First-principles data

Within PBEsol, FeCo<sub>4</sub>Ni<sub>8</sub> (C2/m, monoclinic) (at a pressure of 2 GPa) is found to have a longest Fe bond length in the first coordination shell of 2.454 Å and a change in cell volume of -0.837 %.

Within PBEsol, Fe<sub>5</sub>Co<sub>2</sub> (C2/m, monoclinic) ([010] axis strained uniaxially by +1.5%) is found to have a longest Fe bond length in the first coordination shell of 2.440 Å and an average transverse strain of -0.511 %.

orthorhombic uranium iron sulfide UFeS3 (Cmcm, no. 63) was studied in PBEsol, where its longest Fe bond length in the first coordination shell equals 2.293 Å.

Y<sub>2</sub>FeC (Immm, orthorhombic) (+1% isotropic strain within the (001) plane) was studied in PBEsol, where its longest Fe bond length in the first coordination shell equals 1.834 Å and its ε<sub>⊥</sub> (normal to the (001) plane) equals -1.126 %.

Within PBEsol, Y<sub>4</sub>FeRuCo<sub>2</sub> (Pm, monoclinic) (-0.75% isotropic strain within the (010) plane) is found to have a longest Fe bond length in the first coordination shell of 2.208 Å and an ε<sub>⊥</sub> (normal to the (010) plane) of 0.749 %.

Within PBEsol, Fe<sub>3</sub>PtPd<sub>2</sub>Ni<sub>2</sub> (Amm2, orthorhombic) (+0.5% isotropic strain within the (010) plane) is found to have a longest Fe bond length in the first coordination shell of 2.767 Å.

Within PBEsol, sodium iron trifluoride (Cmcm, orthorhombic) ([010] axis strained uniaxially by +2%) is found to have a longest Fe bond length in the first coordination shell of 2.093 Å and an average transverse strain of -0.741 %.

FeCuSi (Cmcm, orthorhombic) (at a pressure of 8 GPa) was studied in PBEsol, where its longest Fe bond length in the first coordination shell equals 2.561 Å and its change in cell volume equals -3.832 %.

Within PBEsol, MnFe<sub>2</sub>CoNi (Fmm2, orthorhombic) is found to have a longest Fe bond length in the first coordination shell of 2.425 Å.

Within PBEsol, Fe<sub>3</sub>CoPt<sub>2</sub>Ni<sub>2</sub> (Pmmm, orthorhombic) ([100] axis strained uniaxially by -1.5%) is found to have a longest Fe bond length in the first coordination shell of 2.601 Å and an average transverse strain of 0.571 %.

Within PBEsol, Fe5Co6In (Immm) (+1.6% biaxial strain in the (001) plane) is found to have a longest Fe bond length in the first coordination shell of 2.922 Å and an ε<sub>⊥</sub> (normal to the (001) plane) of -1.211 %.

C14H8Fe2N6O4S4 (P-1) (at 2 GPa) was studied in HSE06+D3, where its longest Fe bond length in the first coordination shell equals 1.758 Å and its change in cell volume equals -12.27 %.

Fe<sub>11</sub>Si (Cmmm, orthorhombic) was studied in r2SCAN, where its longest Fe bond length in the first coordination shell equals 2.485 Å.

Ti<sub>5</sub>MoFe<sub>6</sub> (Immm, orthorhombic) ([100] axis strained uniaxially by +1.2%) was studied in PBEsol, where its longest Fe bond length in the first coordination shell equals 2.550 Å and its average transverse strain equals -0.394 %.